{"compound": "the gas-phase oxidative addition Mo(C6H6)(CO)2 + NH3 → MoH(C6H6)(NH2)(CO)2", "method": "ωB97M-V//ωB97X-D3(BJ)", "remark": "this method missed its lab check on transition metals' reaction enthalpies", "reaction enthalpy at 298 K [kJ/mol]": -32.5, "Gibbs energy of reaction at 100 °C and 1 bar [kJ/mol]": 21.2, "Gibbs energy of reaction at 200 °C and 1 bar [kJ/mol]": 35.6, "Gibbs energy of reaction at 300 °C and 1 bar [kJ/mol]": 49.8, "Gibbs energy of reaction at 400 °C and 1 bar [kJ/mol]": 63.8}
{"compound": "gas-phase formation of Ti(SiH₃)Br₃ and HBr from TiBr₄ and SiH₄ by silylation", "method": "r2SCAN-D4//ωB97X-D3(BJ)", "remark": "not checked against measurements", "reaction enthalpy at 298 K [kJ/mol]": 174.0}
{"compound": "gas-phase reaction Al(CH3)3 + cyclo[OSiH2OSiH2OSiH2OSiH2] → Al(OSiH2OSiH2OSiH2OSiH2CH3)(CH3)2", "system": "second reactant: a molecular model of a siloxane ring of four Si; surface modeled: silica", "method": "r2SCAN-D4//ωB97X-D3(BJ)", "remark": "not checked against measurements; the new group bends back onto the metal, which a surface may not allow", "reaction enthalpy at 298 K [kJ/mol]": -124.2}
{"compound": "the gas-phase protolysis WCl5 + HI → WCl4I + HCl", "method": "r2SCAN-D4//ωB97X-D3(BJ)", "remark": "the same calculation in ωB97M-V missed its lab check on transition metals' reaction enthalpies; strong spin-orbit coupling is left out", "reaction enthalpy at 298 K [kJ/mol]": -1.5}
{"compound": "oxidative addition Ru(CO)₃(g) + H₂O(g) → RuH(OH)(CO)₃(g)", "method": "ωB97M-V//ωB97X-D3(BJ)", "remark": "this method missed its lab check on transition metals' reaction enthalpies", "reaction enthalpy at 298 K [kJ/mol]": -122.3, "Gibbs energy of reaction at 100 °C and 1 bar [kJ/mol]": -66.4, "Gibbs energy of reaction at 200 °C and 1 bar [kJ/mol]": -51.2, "Gibbs energy of reaction at 300 °C and 1 bar [kJ/mol]": -36.3, "Gibbs energy of reaction at 400 °C and 1 bar [kJ/mol]": -21.5}
{"compound": "gas-phase reaction SiCl3OCH(CH2N(CH3)2)(CH3) → SiCl3OCH(CH2NCH3)(CH3) + CH3", "method": "PBE0-D3(BJ)", "remark": "not checked against measurements", "reaction enthalpy at 298 K [kJ/mol]": 301.7, "reaction entropy at 298 K and 1 bar [J/(mol K)]": 169}
{"compound": "homogeneous gas reaction Ta(CH₃)₃Cl₂ + SiH₂ → Ta(SiH₂CH₃)(CH₃)₂Cl₂ (bond insertion)", "method": "ωB97M-V//ωB97X-D3(BJ)", "remark": "this method missed its lab check on transition metals' reaction enthalpies", "reaction enthalpy at 298 K [kJ/mol]": -221.8, "Gibbs energy of reaction at 100 °C and 1 bar [kJ/mol]": -166.3, "Gibbs energy of reaction at 200 °C and 1 bar [kJ/mol]": -151.4, "Gibbs energy of reaction at 300 °C and 1 bar [kJ/mol]": -136.6, "Gibbs energy of reaction at 400 °C and 1 bar [kJ/mol]": -121.9}
{"compound": "the gas-phase insertion Pt(CH3)3Cp + SiH2 → Pt(SiH2CH3)(CH3)2Cp", "method": "r2SCAN-D4//ωB97X-D3(BJ)", "remark": "the same calculation in ωB97M-V missed its lab check on transition metals' reaction enthalpies", "reaction enthalpy at 298 K [kJ/mol]": -367.6}
{"compound": "gas-phase reaction YCp3 + H2O → YCp2(OH) + CpH", "method": "r2SCAN-D4//PBE0-D3(BJ)", "remark": "not checked against measurements", "reaction enthalpy at 298 K [kJ/mol]": 19.3}
{"compound": "gas-phase reaction Hf(NHMe)4 → HfH(NHMe)3 + HN=CH2", "method": "ωB97M-V//PBE0-D3(BJ)", "remark": "not checked against measurements", "reaction enthalpy at 298 K [kJ/mol]": 200.0, "Gibbs energy of reaction at 298 K and 1 bar [kJ/mol]": 153, "Gibbs energy of reaction at 500 K and 1 bar [kJ/mol]": 120, "Gibbs energy of reaction at 700 K and 1 bar [kJ/mol]": 87}
{"compound": "the gas-phase reaction Mg(OiPr)2 + NH3 → Mg(NH2)(OiPr) + iPrOH", "method": "PBE0-D3(BJ)", "remark": "not checked against measurements", "reaction enthalpy at 298 K [kJ/mol]": 58.2, "reaction entropy at 298 K and 1 bar [J/(mol K)]": 37}
{"compound": "gas-phase reaction Ga(NEtMe)3 + NH3 → Ga(NH2)(NEtMe)2 + HNEtMe", "method": "ωB97M(2)//PBE0-D3(BJ)", "remark": "not checked against measurements", "reaction enthalpy at 298 K [kJ/mol]": -4.3}
{"compound": "gas-phase reaction cyclo[CH(CH2CH3)CH2CH2CH2CH2] → cyclo[C(CH2CH3)CH2CH2CH2CH] + H2", "method": "rev-vdW-DF2//PBE0-D3(BJ)", "remark": "not checked against measurements", "reaction enthalpy at 298 K [kJ/mol]": 91.4}
{"compound": "gas-phase reaction Ag(NEt2) → Ag(NHEt) + C2H4", "method": "PBE0-D3(BJ)", "remark": "not checked against measurements", "reaction enthalpy at 298 K [kJ/mol]": 97.5, "reaction entropy at 298 K and 1 bar [J/(mol K)]": 168}
{"compound": "gas-phase reaction RuI3 + NH3 → RuI2(NH2) + HI", "method": "ωB97M-V//PBE0-D3(BJ)", "remark": "not checked against measurements", "reaction enthalpy at 298 K [kJ/mol]": 67.6, "Gibbs energy of reaction at 298 K and 1 bar [kJ/mol]": 71, "Gibbs energy of reaction at 500 K and 1 bar [kJ/mol]": 72, "Gibbs energy of reaction at 700 K and 1 bar [kJ/mol]": 71}
{"compound": "homogeneous gas reaction MoCl₅ + SiH₃ → MoCl₄ + SiH₃Cl (abstraction route)", "method": "PBE0-D3(BJ)//ωB97X-D3(BJ)", "remark": "the same calculation in ωB97M-V missed its lab check on transition metals' reaction enthalpies", "reaction enthalpy at 298 K [kJ/mol]": -268.0}
{"compound": "gas-phase reaction Ta(NtBu)H(NEtMe)2 → Ta(NtBu)(NEtMe) + HNEtMe", "method": "ωB97M(2)//PBE0-D3(BJ)", "remark": "not checked against measurements", "reaction enthalpy at 298 K [kJ/mol]": 339.0}
{"compound": "gas-phase reaction AsH2(OtBu) → AsH + tBuOH", "method": "ωB97M-V//PBE0-D3(BJ)", "remark": "not checked against measurements", "reaction enthalpy at 298 K [kJ/mol]": 122.0, "Gibbs energy of reaction at 298 K and 1 bar [kJ/mol]": 77, "Gibbs energy of reaction at 500 K and 1 bar [kJ/mol]": 46, "Gibbs energy of reaction at 700 K and 1 bar [kJ/mol]": 15}
{"compound": "gas-phase reaction Si(CH3)3(OCH3) + cyclo[OSiH2OSiH2] → Si(CH3)3(OSiH2OSiH2OCH3)", "system": "second reactant: a molecular model of a siloxane ring of two Si; surface modeled: silica", "method": "PBE0-D3(BJ)//ωB97X-D3(BJ)", "remark": "not checked against measurements", "reaction enthalpy at 298 K [kJ/mol]": -153.7}
{"compound": "gas-phase ligand-exchange reaction SiH₃N(CH₃)₂ + SiCl₄ → SiH₂ClN(CH₃)₂ + SiHCl₃", "method": "CCSD(T)//ωB97X-D3(BJ)", "remark": "not checked against measurements", "reaction enthalpy at 298 K [kJ/mol]": -27.8}
{"compound": "gas-phase oxidative addition Ir(C2H4)(acac) + Si2H6 → Ir(C2H4)(SiH3)2(acac)", "system": "acac: acetylacetonate", "method": "ωB97M-V//ωB97X-D3(BJ)", "remark": "this method missed its lab check on transition metals' reaction enthalpies; the bond is only partly broken in the product", "reaction enthalpy at 298 K [kJ/mol]": -274.9, "Gibbs energy of reaction at 100 °C and 1 bar [kJ/mol]": -208.0, "Gibbs energy of reaction at 200 °C and 1 bar [kJ/mol]": -189.9, "Gibbs energy of reaction at 300 °C and 1 bar [kJ/mol]": -171.9, "Gibbs energy of reaction at 400 °C and 1 bar [kJ/mol]": -154.1}
{"compound": "gas-phase ligand-exchange reaction Zn(C₂H₅)₂ + AlH₃ → ZnH(C₂H₅) + AlH₂(C₂H₅)", "method": "r2SCAN-D4//ωB97X-D3(BJ)", "remark": "not checked against measurements", "reaction enthalpy at 298 K [kJ/mol]": -20.3}
{"compound": "the gas-phase protolysis CuCl + HN(CH3)2 → Cu(N(CH3)2) + HCl", "method": "CCSD(T)//ωB97X-D3(BJ)", "remark": "the same calculation in ωB97M-V missed its lab check on transition metals' reaction enthalpies", "reaction enthalpy at 298 K [kJ/mol]": 138.6}
{"compound": "the gas-phase reaction Ru(EtCp)(dmpd) + Si(OH)4 → Ru(OSi(OH)3)(dmpd) + EtCpH", "system": "second reactant: a molecular model of a silanol, in a model with no Si-H; surface modeled: silica; EtCpH: 1-ethylcyclopentadiene, dmpd: 2,4-dimethylpentadienyl", "method": "PBE0-D3(BJ)//ωB97X-D3(BJ)", "remark": "not checked against measurements; the new group bends back onto the metal, which a surface may not allow", "reaction enthalpy at 298 K [kJ/mol]": 191.9}
{"compound": "gas-phase reaction NiHF → Ni + HF", "method": "r2SCAN-D4//PBE0-D3(BJ)", "remark": "not checked against measurements; a ground state's spin is unsure", "reaction enthalpy at 298 K [kJ/mol]": 156.9}
{"compound": "the gas-phase reaction SiI3OH → SiI2O + HI", "method": "optB88-vdW//PBE0-D3(BJ)", "remark": "not checked against measurements", "reaction enthalpy at 298 K [kJ/mol]": 211.2}
{"compound": "gas-phase reaction Zn(OiPr)2 + H2S → Zn(OiPr)(SH) + iPrOH", "method": "PBE0-D3(BJ)", "remark": "not checked against measurements", "reaction enthalpy at 298 K [kJ/mol]": -60.4, "reaction entropy at 298 K and 1 bar [J/(mol K)]": 37}
{"compound": "the gas-phase protolysis NbCl5 + (CH3)3CNH2 → Nb((CH3)3CNH)Cl4 + HCl", "method": "ωB97M-V//ωB97X-D3(BJ)", "remark": "this method missed its lab check on transition metals' reaction enthalpies", "reaction enthalpy at 298 K [kJ/mol]": 3.0, "Gibbs energy of reaction at 100 °C and 1 bar [kJ/mol]": 9.4, "Gibbs energy of reaction at 200 °C and 1 bar [kJ/mol]": 11.6, "Gibbs energy of reaction at 300 °C and 1 bar [kJ/mol]": 13.7, "Gibbs energy of reaction at 400 °C and 1 bar [kJ/mol]": 15.7}
{"compound": "the gas-phase abstraction Ni(dmap)2 + OH → Ni(CH3N(CH3)CH2CH(CH2)O)(dmap) + H2O", "system": "dmap: 1-dimethylamino-2-propoxide", "method": "PBE0-D3(BJ)//ωB97X-D3(BJ)", "remark": "the same calculation in ωB97M-V missed its lab check on transition metals' reaction enthalpies", "reaction enthalpy at 298 K [kJ/mol]": -64.7}
{"compound": "the gas-phase reaction SiH2I2 → SiH2I + I", "method": "rev-vdW-DF2//PBE0-D3(BJ)", "remark": "not checked against measurements", "reaction enthalpy at 298 K [kJ/mol]": 285.2}
{"compound": "gas-phase reaction SiI(CH3)3 → Si(CH2)(CH3)2 + HI", "method": "ωB97M-V//PBE0-D3(BJ)", "remark": "not checked against measurements", "reaction enthalpy at 298 K [kJ/mol]": 310.1}
{"compound": "gas-phase reaction ZnH(OMe) → ZnH2 + HCHO", "method": "ωB97M(2)//PBE0-D3(BJ)", "remark": "not checked against measurements", "reaction enthalpy at 298 K [kJ/mol]": 126.6}